DFT results

HSE06 hybrid DFT gives CaSiZn in P63/mmc, No. 194 a computed band gap of 0.00 eV.
r2SCAN meta-GGA gives GaInO6Zn3 in R3m, No. 160 a Ga NQCC (absolute value) of 19.6 MHz and a highest NQR transition frequency for Ga of 9.82 MHz.
r2SCAN meta-GGA gives In2O6TlY in R3, No. 146 a distance to the convex hull of 41 meV atom⁻¹, a cohesive energy of 4.85 eV/atom, a density of 7.59 g/cc and a DFT+SOC formation energy of -2.037 eV/atom.
r2SCAN meta-GGA gives Bi2MoO6 in P42/mnm an E_f of -1.59 eV/atom.
r2SCAN meta-GGA predicts that Ca2NTl in Cmcm, No. 63 has a plasma frequency of 3.05 eV, a √⟨v_F²⟩ of 5.07 ×10⁵ m/s, a ρ·λ of 29.3 ×10⁻¹⁶ Ω m², a smallest principal plasma frequency of 0.52 eV, a Drude plasma energy (maximum over directions) of 4.25 eV and a resistivity–mean free path product along the best axis of 15.5 ×10⁻¹⁶ Ω m².
r2SCAN meta-GGA gives EuGe2Ru2 in I4/mmm, No. 139 a mean Bader charge on europium atoms of 1.43 e, a mean Bader charge on ruthenium atoms of -0.55 e and a mean Bader charge on germanium atoms of -0.16 e.
r2SCAN meta-GGA gives S3VY in Pnma, No. 62 an effective density of states in the valence band at room temperature of 3.9e+20 cm⁻³, an energy separation to the next valence band of the same spin of 0.00 eV and an energy offset to the valence-band maximum of the other spin channel of 0.50 eV.
r2SCAN meta-GGA gives Al2Pd5Yb in I4/mmm, No. 139 a N_5d(EF) of Yb in states/(eV·Yb atom) of 0.46, a N_4f(EF) of Yb in states/(eV·Yb atom) of 3.87, a N_4d(EF) of Pd in states/(eV·Pd atom) of 0.22 and a N_3p(EF) of Al in states/(eV·Al atom) of 0.40.